Computed values

- ZnO in F-43m, (110) surface, 8.2 Å film: RPBE electron affinity χ 4.5 eV [experimental value: ZnO (P63mc): electron affinity = 4.2 eV (approximate value)]
- rhombohedral SnPS3 in #148, freestanding sheet, 2-layer slab: r2SCAN+rVV10 electron affinity χ 4.1 eV